Computed values

compound  symmetry  case  method  remark  result  expt.
an SnS-type monolayer of SnS  -  at -2% strain along the zigzag axis with the other axis held, uniform polarization reversal at fixed lattice  r2SCAN  not checked against measurements  transition barrier between opposite polarization states 166.76 meV per 4-atom cell  -
gaseous S(OH)(OEt)  -  name: ethoxo(hydroxo)sulfur  ωB97M-V//ωB97X-D3(BJ)  -  S 3p AO contribution to the ionized MO (vertical ionization) 79 %; O 2p AO contribution to the ionized MO (vertical ionization) 14 %; RMS radius of the orbital vacated by vertical ionization 1.4 Å  -
clean (110) surface of NiAl  -  F atom (bonded to 2 Al of the surface) of reacted hexafluorobutadiene (split into 2 × F (on Al) and C4F4 (on Al and Ni)), coverage = 1.08/nm2  r²SCAN ΔSCF on r²SCAN+rVV10 geometries  its lab check passed, but had no case like this; other products may be lower  binding energy Eb of the fluorine 1s level with respect to the Fermi energy after calibration to one experimental line 684.94 eV  -
Ga1 In1 O4 Zn1  R3m, no. 160  tungsten substituting for zinc (WZn), ordered structure, charge state +4, phonon-carrier scattering neglected, defect concentration 1×10²⁰ cm⁻³, directionally averaged  PBEsol (partly with r²SCAN force constants) + T-matrix and Boltzmann transport  the same calculation in r2SCAN missed its lab check on dopants that give free carriers; the defect's scattering is probably a little low; the real, disordered material conducts heat much less well  300 K lattice thermal conductivity with phonon MFPs boundary-limited to 20 nm 3.78 W/m·K; 300 K lattice thermal conductivity with phonon MFPs boundary-limited to 100 nm 5.66 W/m·K; 300 K lattice thermal conductivity with phonon MFPs boundary-limited to 1000 nm 9.24 W/m·K  -
B1 N1  F-43m, no. 216  tungsten interstitial (W_i)  HSE06  a lower state may be missing; not converged with the cell's size; spin-orbit coupling matters here, and is left out; less sure for a partly filled d or f shell; the host's gap may be too narrow; this method missed its lab check  (2+/3+) CTL above the VBM 1.48 eV; (2+/3+) CTL below the CBM 4.31 eV; (1+/2+) CTL above the VBM 1.89 eV; (1+/2+) CTL below the CBM 3.90 eV; (0/1+) CTL above the VBM 2.42 eV; (0/1+) CTL below the CBM 3.37 eV  -
Br-terminated Si(001)-(2×1) except at the reaction site  -  reaction SiHCl3(g) → SiHCl2* + Cl* (dissociative adsorption) at the two atoms of one dimer (bare Si and bare Si), in-plane supercell area 2.36 nm²  transition-state theory on HSE06-D3(BJ)//r²SCAN+rVV10 with a ωB97M-V cluster correction  r2SCAN+rVV10 missed its lab check on barriers  common logarithm of the barrier-crossing frequency per free site, in s⁻¹, from the gas at 1 Torr and 400 °C 2.8; common logarithm of the barrier-crossing frequency per free site, in s⁻¹, from the gas at 1 Torr and 600 °C 2.4; common logarithm of the barrier-crossing frequency per free site, in s⁻¹, from the gas at 1 Torr and 800 °C 2.2; common logarithm of the barrier-crossing frequency per free site, in s⁻¹, from the gas at 1 Torr and 1000 °C 2.1; log10 of the rate constant in s⁻¹ from the adsorbed state at 400 °C 8.9; log10 of the rate constant in s⁻¹ from the adsorbed state at 600 °C 9.6  -
OH-covered Cu2O(100) (5.6 bridging OH per nm²), a model for native Cu oxide  -  tricarbonyl(trimethylenemethane)ruthenium adsorbed on a full inhibitor layer of butylphosphonic acid (bound by BuPO3H2 + OH* → PC4H10O3* + H2O; 5.6 per nm²), less one molecule per cell,, in-plane cell area 1.43 nm²  rev-vdW-DF2//r²SCAN+rVV10  not checked against measurements; the reference layer relaxed to a lower form  molecular E_ads, negative for exothermic adsorption -0.54 eV  -
amorphous Ta2O5 with 4.7 OH per nm²  -  reaction MoCl5 → MoCl4* + Cl* at a full inhibitor layer of (dimethylamino)trimethylsilane (bound by SiMe3(NMe2) + H* → SiC3H9* + C2H7N; 3.9 per nm²), less one molecule per cell,, 1.27 nm² cell, gas at 10 Pa  transition-state theory on r²SCAN+rVV10  not checked against measurements; a higher saddle may lie on the way; a product has no bond to the surface, and might desorb; an unconfirmed saddle; one patch of a glass that a learned potential made; the slab has a lower form; with estimated vibrations  log10 kr (reverse reaction, kr in s⁻¹) at 400 °C 3.5  -
reaction Pt(CH3)(cod)* → Pt(CH3)* + cod* on Si-terminated PtSi(011) (axes b < a < c)  -  cod: 1,5-cyclooctadiene  rev-vdW-DF2  this method puts whole depositions too far uphill  reaction energy with each species adsorbed separately -0.33 eV  -
LaGeI  P-3m1  r2SCAN structure  PBEsol + Boltzmann transport with a constant mean free path  the same calculation in r2SCAN missed its lab check; without dispersion, so weakly bound layers or chains may lie too far apart; so anisotropic that a polycrystal's value can lie far from the mean; numerically unsure, as it hardly conducts in one direction  effective carrier density derived from the magnitude of the averaged Hall coefficient at 295 K 0.274 ×10²² cm⁻³  -
bcc Mo(110) / bcc W(110) junction  -  mean of 3 small samples, listed from the bottom up, strained by up to 0.3%, close-packed rows parallel, with about 25% of the atoms exchanged at random between the two interfacial planes  r²SCAN + Landauer transport  this method missed its lab check on sharp joins of pure metals; the mixing is imposed, and needn't be stable  RA 0.284 fΩ m²  -
ZnF2(110)  -  reaction Zn* + 2 F* + 2 Si(CH3)3(OCH3)(g) → Zn vacancy + Zn(OCH3)2(g) + 2 SiF(CH3)3(g) at a top Zn atom (originally bonded to 5 F), 1.65 nm² cell  ωB97M-V//r²SCAN+rVV10  r2SCAN+rVV10 missed its lab check on which materials etch  overall reaction energy, normalised to the number of atoms removed 3.64 eV  -
in-layer S interstitial in free-standing GaS monolayer  -  -  r²SCAN+rVV10  -  stable defect charge q (EF = midgap) 0.00 e  -
hydroxylated bixbyite In2O3(111), with 3.4 bridging OH per nm²  -  surface O atom (bonded to H and 3 In; 0.3 Å below the surface's top heavy atom; one of 3 alike)  PBEsol ΔSCF on r²SCAN+rVV10 geometries  -  vacuum-referenced O 1s core-level binding energy calibrated against one experimental peak 536.39 eV; O 1s CLS relative to the substrate component 2.33 eV  -
dissociation of adsorbed CH3NCH into CH3NC* and H* on Al-terminated RuAl(100)  -  -  harmonic transition-state theory on optB88-vdW//rev-vdW-DF2  the same calculation in rev-vdW-DF2 missed its lab check on barriers  base-10 logarithm of the forward reaction rate constant in s⁻¹ at 200 °C 2.8; base-10 logarithm of the forward reaction rate constant in s⁻¹ at 300 °C 4.5; base-10 logarithm of the forward reaction rate constant in s⁻¹ at 400 °C 5.8; log10 of the backward rate constant in site⁻¹ s⁻¹ at 300 °C and unit coverages 9.9  -
single Re atom on freestanding graphene containing a V6 pore (one missing hexagon)  -  -  HSE06+rVV10 on r²SCAN+rVV10 geometries  the same calculation in r2SCAN+rVV10 missed its lab check; a second code binds it more weakly  Eb at the lowest-energy site, relative to the free atom (positive = bound) 8.24 eV  -
YF3 in its bulk form  Pnma  etch reaction YF3(s) + 2 HNMe2(g) → YF(NMe2)2(g) + 2 HF(g)  r²SCAN+rVV10  -  overall reaction energy, normalised to the number of atoms removed 7.67 eV  -
amorphous oxide of In and Ga in the atomic ratio 1:5  -  In atom (with a share of the trapped electrons; neighbours O at 2.15, 2.15, 2.28 and 2.35 Å; nearest metal In at 2.94 Å; 2.03 Å from the defect) at an O vacancy (charge 0; the missing O was bonded to 2 In and 2 Ga; nearest metals In at 2.0 Å, In at 2.0 Å, Ga at 2.1 Å, Ga at 2.5 Å and Ga at 3.1 Å)  HSE06 on r²SCAN geometries  such values missed their lab check, which had only other elements; a learned potential made the glass  ¹¹⁵In nuclear quadrupole coupling constant (C_Q) 275 MHz; quadrupolar asymmetry parameter ηQ 0.72  -
V_O filled by one H in amorphous In-Ga-O, In:Ga = 2:1  -  -  r2SCAN  a learned potential made the glass; not checked against measurements; the RPA puts such levels lower in energy; leaves out sites that trap nothing; some of its traps are shallow in r2SCAN, and may ionise in a larger cell  σ of ε(+1/-1) over sites 0.23 eV; standard deviation among sites of the charge-state transition level (+1/-1), after any energetically downhill hop in either charge state 0.22 eV  -
layered hexagonal (held flat) Zn0.67Mg0.33O with Be on 8.33% of the cation sites  -  stress-free, one quasi-random Zn28Mg16Be4O48 cell  LDA  the same calculation in HSE06 missed its lab check  calculated energy gap (counting any defect levels) 1.77 eV  -
bare Mo(110)  -  surface Mo atom (bonded to 10 Mo, and to Cl of the adsorbate; level with the adsorbate-free surface's top heavy atom; one of 4 alike) beside intact adsorbed HfCp2Cl2, coverage 0.89 per nm²  r²SCAN ΔSCF on r²SCAN+rVV10 geometries  its lab check passed, but had no case like this; at best metastable, as a reacted form is lower  binding energy Eb of the molybdenum 3d5/2 level with respect to the Fermi energy after calibration to one experimental line 227.69 eV; Mo 3d5/2 CLS relative to the substrate component -0.21 eV; Mo 3d5/2 core-level shift excluding final-state screening, relative to the same line of the substrate -0.06 eV; final-state relaxation term in BE(Mo 3d5/2) − BE(substrate Mo 3d5/2) -0.15 eV  -
gas-phase reaction SiCl3(CH2CH2CH3) + SiH(OSiH3)3 → SiHCl2(CH2CH2CH3) + SiCl(OSiH3)3  -  second reactant: a molecular model of a hydride; surface modeled: silica  CCSD(T)//ωB97X-D3(BJ)  not checked against measurements  enthalpy of reaction at 298 K -7.6 kJ/mol  -
monoclinic ZrO2  P21/c, no. 14  germanium substituting for zirconium (GeZr), N↑ − N↓ equivalent to 1 μB at q = +1 and 0 μB at q = 0  DD-r²SCAN  -  mass-weighted atomic displacement between the relaxed +1 and 0 charge states 2.48 amu^½ Å; maximum ionic displacement between the +1 and 0 charge states 0.13 Å  -
an isolated pair of neutral Ne and In atoms  -  lowest electronic state found, head-on collision, by centre-of-mass energy  scalar-relativistic r²SCAN  not checked against measurements  classical turning point at 1 eV 2.064 Å; classical turning point at 3 eV 1.776 Å; classical turning point at 10 eV 1.483 Å; classical turning point at 30 eV 1.236 Å; classical turning point at 100 eV 0.971 Å; classical turning point at 300 eV 0.719 Å  -
monoclinic Ga2O3  -  tetrahedrally coordinated Ga site  r2SCAN  -  Ga–O interatomic distance (3 closest O neighbours) 1.84 Å; longitudinal force constant ΦL(Ga–O) for the 3 O atoms nearest to Ga 13.2 eV/Å²; d(Ga–O) for the 4th nearest O atom 1.87 Å; k_stretch(Ga–O) for the 4th nearest O 10.5 eV/Å²  -
the reaction O3* → O2* + O* on Ir(111) precovered with 9.7 O per nm²  -  1.03 nm² cell  rev-vdW-DF2  the layer rearranges into a higher form than its reference, and a lower one may exist; the search may have missed a lower arrangement of the layer; the barrier may be too low, as DFT didn't follow the whole path  dTS(O–O) of the breaking bond 1.62 Å; magnitude of the imaginary vibrational wavenumber at the saddle point, slab kept rigid 164 1/cm; q_ads(TS), net Bader charge -0.72 e; ΔE_ZPE‡ for the forward reaction -0.01 eV  -
gas-phase reaction SiHBr3 → SiHBr2 + Br  -  -  a collision-limit estimate on ωB97M-V//PBE0-D3(BJ)  not checked against measurements  upper-limit estimate of log10(k∞ / s⁻¹) at T = 200 °C -23.8; upper-limit estimate of log10(k∞ / s⁻¹) at T = 300 °C -16.7; upper-limit estimate of log10(k∞ / s⁻¹) at T = 400 °C -11.6  -
Li  Im-3m  -  PBEsol  not checked against measurements  EPC constant λ 0.456; transport lambda from the Eliashberg transport spectral function, 2∫α²_trF(ω)/ω dω 0.542; ω_log 15.5 meV  Li (phase not stated): electron–phonon coupling constant = 0.41 (empirical, from tunnelling, Tc and specific heat)
monoclinic (P21/c) Hf0.5Zr0.5O2 with Nb on 12.5% of the cation sites and compensating vacancies on 3.12% of the cation sites  -  stress-free, one quasi-random Zr14Hf13Nb4O64 cell  r²SCAN+rVV10  -  O effective coordination number 3.3; average length of bonds to O 2.113 Å  -
gas-phase dissociation ZrCl2(NEt2) → ZrCl2 + NEt2  -  -  PBE0-D3(BJ)//ωB97X-D3(BJ)  not checked against measurements  bond cleavage energy at 0 K 4.00 eV  -
O-site F dopant in amorphous InGaZnO (In/Ga/Zn = 3/1/1)  -  O site, originally CN = 3 with r(O–In) = 2.03, 2.06, 2.09 Å  HSE06 (relaxed in HSE06)  a learned potential made the glass; not checked against measurements; one site in one model; includes a lasting rearrangement of the glass  (1-/1+) CTL below the CBM -1.23 eV  -
reaction Co(tmeda)Cl* + Al(CH3)2Cl2* → Co(tmeda)(CH3)Cl* + Al(CH3)Cl2* on Al/Co-terminated CoAl(110)  -  tmeda: tetramethylethylenediamine  r²SCAN+rVV10//rev-vdW-DF2  this method puts whole depositions too far uphill; the energy of spin polarization is rev-vdW-DF2's; a bond is so stretched that an adsorbate may be little more than its pieces; a pose with a barely broken bond is lower; the slab's lower magnetic state isn't used  reaction energy with each species adsorbed separately 0.75 eV  -